Calculated properties

orthorhombic Ag2HgSiS4 [Pmn21], Sb substitutional on Hg, 1 out of 4 / PBE0-1/3 / computed largest eigenvalue gap in the neighborhood of the Fermi level: 2.404 eV / computed HOMO-LUMO energy gap ΔEHL: 2.404 eV / total spin moment ms of the cell: 1 μB / largest on-site spin moment: 0.324 μB
PbB2ZrO6 [R-3], Ga substituting for Pb, 1 in 7 / TM / computed largest eigenvalue gap in the neighborhood of the Fermi level: 2.282 eV / computed HOMO-LUMO energy gap ΔEHL: 0.393 eV
monoclinic Ga6Al2NP7 [Pm] / DD-r²SCANH / computed largest eigenvalue gap in the neighborhood of the Fermi level: 1.659 eV / computed HOMO-LUMO energy gap ΔEHL: 1.659 eV
tetragonal CuAlI4 [I-4], In substitutional on Al, 1 out of 5 / DD-RSH-CAM / computed largest eigenvalue gap in the neighborhood of the Fermi level: 4.563 eV / computed HOMO-LUMO energy gap ΔEHL: 4.563 eV
orthorhombic Cu2ZnSiS4 [Pmn21], Au substitutional on Cu, Au doping level: 25% / r2SCAN / computed largest eigenvalue gap in the neighborhood of the Fermi level: 1.792 eV / computed HOMO-LUMO energy gap ΔEHL: 1.792 eV [observed: undoped Cu2ZnSiS4 (orthorhombic, wurtzite-derived, Pmn21): band gap = 3.04 eV]
rhombohedral RbScTl2Cl6 [R3], Ni substitutional on Tl (site 1 of 2), 1 out of 6 / HSE06 (remark: doubtful) / computed largest eigenvalue gap in the neighborhood of the Fermi level: 2.803 eV
monoclinic SnZnSeTe [Cm], Sb substitutional on Se, 1 out of 9 / HSE06 / computed largest eigenvalue gap in the neighborhood of the Fermi level: 0.280 eV / computed HOMO-LUMO energy gap ΔEHL: 0.000 eV
wolframite-type InVO4, Mn substitutional on In, 1 out of 4 / DSH / computed largest eigenvalue gap in the neighborhood of the Fermi level: 3.100 eV / computed HOMO-LUMO energy gap ΔEHL: 3.100 eV / total spin moment ms of the cell: 4 μB / largest on-site spin moment: 3.643 μB
Ga2AlPSb2 [P1] / HSE06 / computed largest eigenvalue gap in the neighborhood of the Fermi level: 0.917 eV / computed HOMO-LUMO energy gap ΔEHL: 0.917 eV
monoclinic W3MoSSe7 [Pm], Bi substitutional on Se (site 6 of 7), 1 out of 14 / MS1 / computed largest eigenvalue gap in the neighborhood of the Fermi level: 0.880 eV / computed HOMO-LUMO energy gap ΔEHL: 0.000 eV
SnGe8Si3 [Pm] / HSE06 / computed largest eigenvalue gap in the neighborhood of the Fermi level: 0.700 eV / computed HOMO-LUMO energy gap ΔEHL: 0.700 eV
tetragonal CsKCl2F2 [I4mm] / DD-RSH-CAM / computed largest eigenvalue gap in the neighborhood of the Fermi level: 7.616 eV / computed HOMO-LUMO energy gap ΔEHL: 7.616 eV
monoclinic BiIn3Se6 [P21/m], Sn substitutional on In (site 2 of 3), 1 out of 12 / PBEsol / computed largest eigenvalue gap in the neighborhood of the Fermi level: 0.360 eV / computed HOMO-LUMO energy gap ΔEHL: 0.000 eV
KHTe [P1], Se substituting for Te (3-fold site), 16.7% Se / HISS / computed largest eigenvalue gap in the neighborhood of the Fermi level: 1.372 eV / computed HOMO-LUMO energy gap ΔEHL: 1.372 eV
Cd3S2Se [Immm], neutral O interstitial, 30-atom cell / sX-LDA / computed largest eigenvalue gap in the neighborhood of the Fermi level: 1.137 eV / computed HOMO-LUMO energy gap ΔEHL: 1.137 eV
tetragonal K2Ca2SbBi [P4mm], neutral Sb antisite on the Bi site, periodic cell with 24 atoms / B1WC / computed largest eigenvalue gap in the neighborhood of the Fermi level: 1.948 eV / computed HOMO-LUMO energy gap ΔEHL: 1.948 eV
triclinic In2Ga2Al3Sb7 [P1], neutral vacant In site (site 1 of 2), periodic cell with 28 atoms / HSE06 / computed largest eigenvalue gap in the neighborhood of the Fermi level: 0.782 eV / computed HOMO-LUMO energy gap ΔEHL: 0.000 eV
chalcopyrite ZnSiAs2, Ge substitutional on Zn, 1 out of 10 / RS-DDH / computed largest eigenvalue gap in the neighborhood of the Fermi level: 0.779 eV / computed HOMO-LUMO energy gap ΔEHL: 0.472 eV [observed: undoped ZnSiAs2 (chalcopyrite, I-42d): band gap = 1.74 eV (298 K, pseudodirect)]
orthorhombic AgBiSnS4 [Imma], Ga substitutional on Sn, 1 out of 4 / r2SCAN / computed largest eigenvalue gap in the neighborhood of the Fermi level: 0.432 eV / computed HOMO-LUMO energy gap ΔEHL: 0.000 eV
rhombohedral GaAl3As2Sb2 [R3m] / HSE06 / computed largest eigenvalue gap in the neighborhood of the Fermi level: 0.533 eV / computed HOMO-LUMO energy gap ΔEHL: 0.533 eV
monoclinic HfSnS4 [C2/m] / optPBE-vdW / computed largest eigenvalue gap in the neighborhood of the Fermi level: 0.268 eV / computed HOMO-LUMO energy gap ΔEHL: 0.268 eV
BeHgS2 [I-42d], Ag substituting for Be, 1 in 8 / r²SCAN-L / computed largest eigenvalue gap in the neighborhood of the Fermi level: 1.249 eV / computed HOMO-LUMO energy gap ΔEHL: 0.000 eV
Zr3S5Se [P1], I substituting for Se, 1 in 4 / HSE06+D3(BJ) / computed largest eigenvalue gap in the neighborhood of the Fermi level: 1.606 eV / computed HOMO-LUMO energy gap ΔEHL: 0.000 eV
Rb4CuSi2O7 [P-1], N substituting for O (site 3 of 4), 1 in 14 / PBEsol (remark: doubtful) / computed largest eigenvalue gap in the neighborhood of the Fermi level: 1.267 eV / computed HOMO-LUMO energy gap ΔEHL: 0.149 eV